Computed values

ordered W0.5Mo0.5Ru [P4/mmm, No. 123]
functional: PET-OMat-S (machine-learned potential)
ΔEf: 0.06 eV atom⁻¹

Co2Cu [I4/mmm, No. 139]
functional: WC
ΔEf: 0.12 eV atom⁻¹

SnSi2Ge2C [Pm], 1 + 1 superlattice
functional: r2SCAN meta-GGA
ΔEf: 0.35 eV atom⁻¹

L12 TmAl3
functional: DFT (PBEsol)
mass per unit volume: 5.671 g/cm^3
mean NN distance: 2.957 Å
a-axis lattice constant: 4.182 Å
average distance between Al and its 12 nearest neighbours: 2.957 Å
expt.: density = 5.598 g/cm³ (X-ray density), a = 4.2 Å (Cu3Au type)

Sr2AlInSn3 [C2/m, No. 12], 2 + 2 superlattice
functional: r2SCAN meta-GGA
mass per unit volume: 5.492 g/cm^3
mean NN distance: 3.097 Å
a-axis lattice constant: 12.07 Å
unit-cell parameter b: 4.562 Å
c lattice constant: 15.54 Å
lattice parameter β (conventional cell): 107.8 degrees

BaCaMg4Sb4 [Cmme, No. 67], 2 + 2 superlattice
functional: DFT (PBEsol)
ΔEf: -0.65 eV atom⁻¹

V6PdPt [Pm-3, No. 200], 1 + 1 superlattice
functional: r2SCAN meta-GGA
mass per unit volume: 9.219 g/cm^3
mean NN distance: 2.458 Å
a-axis lattice constant: 4.782 Å
average distance between Pt and its 12 nearest neighbours: 2.672 Å
average distance between Pd and its 12 nearest neighbours: 2.674 Å

SrPtSi2Ge [I4mm]
functional: revTPSS
average DOS within approximately ±0.4 eV of the Fermi level: 0.292 states/eV per atom

Sr2Ni4GaGe [P2_1/m, No. 11], 2 + 2 superlattice
functional: r2SCAN meta-GGA
average distance between Ge and its 6 nearest neighbours: 2.388 Å
average distance between Ga and its 6 nearest neighbours: 2.405 Å

HfAuIn [F-43m]
functional: DFT (PBEsol)
Voigt-Reuss-Hill Poisson ratio ν_VRH: 0.301
polycrystalline longitudinal elastic wave velocity vl: 4.048 km/s
vt (polycrystal): 2.158 km/s
θD from elastic constants: 257.6 K

Ba2H2O2BrCl [P3m1], 2 + 2 superlattice
functional: r2SCAN meta-GGA
calculated band gap Eg: 5.10 eV

CrTi2HfC2N2 [Cm, No. 8], 4 + 4 superlattice
functional: MS-B86bl
remark: doubtful: it includes the strain energy of another functional's geometry
ΔEf: -0.99 eV atom⁻¹

ScAlTe3 [Imm2], 1 + 1 superlattice
functional: HSE06 hybrid DFT
calculated band gap Eg: 2.20 eV

YCoBi2 [P4/nmm, No. 129]
functional: DFT (PBEsol)
mass per unit volume: 10.19 g/cm^3
mean NN distance: 2.865 Å
a-axis lattice constant: 4.456 Å
c lattice constant: 9.291 Å
average distance between Y and its 13 nearest neighbours: 3.242 Å

CdNiSn2N4 [I-4, No. 82], 1 + 1 superlattice
functional: HSE06 hybrid DFT
largest local magnetic moment (spin contribution): 1.584 μ_B

HfRuGe [Pnma, No. 62]
functional: HSE06 hybrid DFT
average DOS within approximately ±0.4 eV of the Fermi level: 0.177 states/eV per atom